Computed values

compound & case & functional & remark & result \\
\hline
bare W(110) & tetrakis(ethylmethylamido)hafnium adsorbed on a full inhibitor layer of aniline (bound by aniline → C6H6N* + ½ H2; 2.7 per nm²), less one molecule per cell,, 1.48 nm² cell & r²SCAN+rVV10 & - & shortest distance from the molecule's H to the surface's W 2.96 Å; height of the precursor's Hf above the undisturbed layer's top heavy atom 3.5 Å; net Bader charge of the adsorbed molecule -0.05 e \\
OH-terminated amorphous HfO2 (6.7 OH nm⁻²) & reaction O-[C4H12NSi]* + Hf(OiPr)4 → O-Hf(OiPr)3* + [C4H12NSi]OiPr (Hf(OiPr)4 = tetraisopropoxohafnium) at a full inhibitor layer of bis(dimethylamino)dimethylsilane (bound by SiMe2(NMe2)2 + H* → SiC4H12N* + C2H7N; 1.7 per nm²), slab cell with a surface area of 1.19 nm² & rev-vdW-DF2//r²SCAN+rVV10 & not checked against measurements; crowded by its periodic images; one patch of a glass that a learned potential made & activation barrier (from the adsorbed state) 2.13 eV \\
(101)-oriented α-cristobalite SiO2 with surface Si–H species at an areal density of 4.9 nm⁻² & reaction Mo(CO)6 → Mo(CO)5* + CO, surface cell area 1.63 nm², p = 10 Pa & transition-state theory on optB88-vdW//r²SCAN+rVV10 & r2SCAN+rVV10 missed its lab check on sticking probabilities; a lower path may exist; the saddle may be that of another motion & Arrhenius activation energy of the reaction from the adsorbed state (250 °C) 1.53 eV; log10 of the rate constant of the reaction from the adsorbed state in s⁻¹ (250 °C) -1.3; log10 of the reverse rate constant in s⁻¹ (250 °C) 8.3; log10 of the reaction probability per collision (250 °C) -13.8 \\
clean (0001) facet of Ru & tris(dimethylamino)silane adsorbed on a full inhibitor layer of butanethiol (bound by BuSH → C4H9S* + ½ H2; 5.7 per nm²), less one molecule per cell,, slab cell with a surface area of 1.57 nm² & r²SCAN+rVV10 & - & shortest distance from the molecule's H to an inhibitor's H 2.15 Å; height of the precursor's Si above the undisturbed layer's top heavy atom 1.8 Å; net Bader charge of the adsorbed molecule 0.00 e \\
bare TiN(100) & reaction Ru(EtCp)(NC4H4) → C11H12NRu* + H* (by C-H scission, on the surface's metal atoms; Ru(EtCp)(NC4H4) = (ethylcyclopentadienyl)(pyrrolyl)ruthenium), 1.16 nm² cell & optB88-vdW//r²SCAN+rVV10 & r2SCAN+rVV10 missed its lab check on barriers; a lower, reacted state exists; a structure isn't fully relaxed & activation barrier (from the adsorbed state) 1.08 eV \\